{"formula": "Rh3TiMg2", "sg": "#164", "xc": "DFT (r2SCAN)", "√⟨v_F²⟩ [10⁵ m/s]": 6.09, "ħω_p,a [eV]": 4.90, "unscreened plasma frequency along b [eV]": 4.90, "Drude plasma frequency for E ∥ c [eV]": 4.52}
{"formula": "ZrNi2Ge", "sg": "#194", "xc": "DFT (r2SCAN)", "√⟨v_F²⟩ [10⁵ m/s]": 3.35, "ħω_p,a [eV]": 4.14, "unscreened plasma frequency along b [eV]": 4.14, "Drude plasma frequency for E ∥ c [eV]": 2.08}
{"formula": "Ir2Hf", "sg": "#141", "xc": "DFT (r2SCAN)", "√⟨v_F²⟩ [10⁵ m/s]": 5.17, "ħω_p,a [eV]": 5.48, "unscreened plasma frequency along b [eV]": 5.48, "Drude plasma frequency for E ∥ c [eV]": 2.84}
{"formula": "PdNiGe2", "sg": "#26", "xc": "DFT (r2SCAN)", "√⟨v_F²⟩ [10⁵ m/s]": 7.00, "ħω_p,a [eV]": 5.13, "unscreened plasma frequency along b [eV]": 4.18, "Drude plasma frequency for E ∥ c [eV]": 5.20}
{"formula": "BiRhSr", "sg": "#14", "xc": "DFT (r2SCAN)", "√⟨v_F²⟩ [10⁵ m/s]": 3.88, "ħω_p,a [eV]": 2.27, "unscreened plasma frequency along b [eV]": 1.95, "Drude plasma frequency for E ∥ c [eV]": 1.83}
{"formula": "NdCu4Si2", "sg": "P42/mnm", "xc": "DFT (r2SCAN)", "√⟨v_F²⟩ [10⁵ m/s]": 5.25, "ħω_p,a [eV]": 3.44, "unscreened plasma frequency along b [eV]": 3.44, "Drude plasma frequency for E ∥ c [eV]": 4.90}
{"formula": "Zn3Ni4V", "sg": "#123", "xc": "DFT (r2SCAN)", "√⟨v_F²⟩ [10⁵ m/s]": 4.60, "ħω_p,a [eV]": 4.79, "unscreened plasma frequency along b [eV]": 4.79, "Drude plasma frequency for E ∥ c [eV]": 5.24}
{"formula": "Ir2W", "sg": "#63", "xc": "DFT (r2SCAN)", "√⟨v_F²⟩ [10⁵ m/s]": 4.44, "ħω_p,a [eV]": 2.69, "unscreened plasma frequency along b [eV]": 3.59, "Drude plasma frequency for E ∥ c [eV]": 6.08}